- IrRh3Ca2Sb4 in P-4m2: DFT (r2SCAN) EFG Vzz (Ir) -4.96 ×10²¹ V/m², iridium electric field gradient (EFG) asymmetry parameter 0.00
- PtRhRuNi in I-4m2: DFT (r2SCAN) (remark: The state that began with all its spins parallel has lost its moments, and lies 4.9 meV per spin above this order in r2SCAN, which is far less than parallel spins do in the model. So its spins don't follow the model, and none of these values can be relied on) Neel temperature 68 K, mean-field estimate of the ordering temperature 95 K, Curie–Weiss θ -64 K, total magnon bandwidth W_mag 98 meV, maximum magnon velocity 56 km s⁻¹
- La2PtIn8 in P4/mmm: DFT (r2SCAN) EFG Vzz (Pt) -2.26 ×10²¹ V/m², platinum electric field gradient (EFG) asymmetry parameter 0.00
- IrTa4 in I4/m: DFT (r2SCAN) EFG Vzz (Ir) 22.1 ×10²¹ V/m², iridium electric field gradient (EFG) asymmetry parameter 0.00
- OsRb2Br4F2 in C2/m: r2SCAN+rVV10 size of the Os NMR quadrupolar coupling CQ 405 MHz, maximum osmium nuclear quadrupole resonance (NQR) frequency 202 MHz
- antiperovskite Sr3GeO in Pnma, point defect N_{O}, in the growth limit that most favours this defect: r2SCAN+rVV10 with HSE06 band edges (remark: Its formation energy is below zero at every Fermi level, so either the crystal takes up this defect in bulk, or a competing phase that would limit it isn't listed) E_form (EF at midgap) -0.56 eV
- EuK3F7 in Cm: r2SCAN shifted to the HSE06 gap direct-transition absorption coefficient α(589 nm) 6.6 per μm
- marcasite FeTe2: HSE06 with spin–orbit coupling intrinsic Seebeck coefficient at 600 K 519 μV/K, intrinsic Seebeck coefficient at 900 K 373 μV/K
- M-type TaHoO4, point defect Ta_{i}, in the growth limit that most favours this defect: r2SCAN with HSE06 band edges E_form (EF at midgap) 1.43 eV
- Ir2Zr2Ca in I4/mmm: DFT (r2SCAN) EFG Vzz (Ir) -25.4 ×10²¹ V/m², iridium electric field gradient (EFG) asymmetry parameter 0.00, size of the Ir NMR quadrupolar coupling CQ 502 MHz, maximum iridium nuclear quadrupole resonance (NQR) frequency 251 MHz
- NZP-type RbZr2P3O12, point defect Nb_{Zr}: r2SCAN with HSE06 band edges (+1/0) thermodynamic transition level above the valence band edge 3.97 eV, (+1/0) thermodynamic transition level below the conduction band edge 2.35 eV, (0/-1) thermodynamic transition level above the valence band edge 5.02 eV, (0/-1) thermodynamic transition level below the conduction band edge 1.30 eV, (-1/-2) thermodynamic transition level above the valence band edge 6.27 eV, (-1/-2) thermodynamic transition level below the conduction band edge 0.06 eV
- MnSe2 in R-3m: r2SCAN with spin–orbit coupling magnetocrystalline anisotropy constant 1.08 MJ/m³, magnetocrystalline energy 0.43 meV per magnetic atom, magnetocrystalline anisotropy field μ₀H_A 5.0 T, magnetic hardness parameter √(K/(μ₀M_s²)) 2.14, theoretical (BH)_max 59 kJ/m³
- WO8P2 in C2/m, point defect C_{O}, 8j site at (0.11, 0.26, 0.11), most favorable growth conditions for the defect: r2SCAN+rVV10 with HSE06 band edges (remark: further charges may be stable) E_form at the VBM (q = +2) -0.27 eV
- matlockite-type BiOI: HSE06 with spin–orbit coupling relaxation-time-normalized electrical conductivity of the undoped crystal at 900 K 0.00015 ×10¹⁸ per Ω m s
- Ni2BaS4 in P2_1/m, hole-type charge carriers: HSE06 with spin–orbit coupling max. power factor/τ (T = 300 K) 9.1 ×10¹⁰ W/(m K² s), max. power factor/τ (T = 600 K) 22 ×10¹⁰ W/(m K² s), max. power factor/τ (T = 900 K) 29 ×10¹⁰ W/(m K² s)
- Np2Ba3O4N3 in P-1: DFT (r2SCAN) 5p orbital population per Ba atom (occupied states) 5.9, Ba 5p-band center vs. VBM (occupied states) -12.79 eV, 6d orbital population per Np atom (occupied states) 1.8, Np 6d-band center vs. VBM (occupied states) -3.89 eV, 5f orbital population per Np atom (occupied states) 3.8, Np 5f-band center vs. VBM (occupied states) -1.66 eV
- BaMo2O16P4 in P2_1/c, 300 K: r2SCAN+U phonon frequency below which 90% of the heat is carried for a grain size of 100 nm 289 cm-1
- Ca2TiSnSi2O10 in P-1, Al on Sn's site, in the growth that favours it most: r2SCAN with HSE06 band edges E_form (EF at midgap) 0.71 eV
- NbN(100)–monolayer PbI2 interface: r2SCAN+rVV10 with HSE06 band edges (remark: the sheet didn't stay whole; this method failed a lab check: a barrier's change between two contacts, against spectra) barrier height ΦBn 0.085 eV
- PtPd14Mn in Amm2: r2SCAN with spin–orbit coupling magnetocrystalline anisotropy constant 0.90 MJ/m³, magnetocrystalline energy 1.4 meV per magnetic atom, magnetocrystalline anisotropy field μ₀H_A 4.7 T, magnetic hardness parameter √(K/(μ₀M_s²)) 2.20, theoretical (BH)_max 47 kJ/m³
- Ba6PtAu2O in P21/c: DFT (r2SCAN) EFG Vzz (Au) 9.40 ×10²¹ V/m², gold electric field gradient (EFG) asymmetry parameter 0.35, size of the Au NMR quadrupolar coupling CQ 124 MHz, maximum gold nuclear quadrupole resonance (NQR) frequency 63.4 MHz
- RhSr2O3 in Immm: r2SCAN with spin–orbit coupling magnetocrystalline anisotropy constant 1.65 MJ/m³, magnetocrystalline energy 0.92 meV per magnetic atom
- ordered Sn0.125Ge0.875Te in R3m, point defect In_{Sn}, in the growth limit that most favours this defect: r2SCAN+rVV10 with HSE06 band edges E_form (EF at midgap) 0.21 eV
- Zr3Cr2Mn7 in R-3m: r2SCAN with spin–orbit coupling Cr orbital magnetic moment (spin quantization axis along c) -0.018 μ_B, Cr orbital magnetic moment (spin quantization axis along a) -0.017 μ_B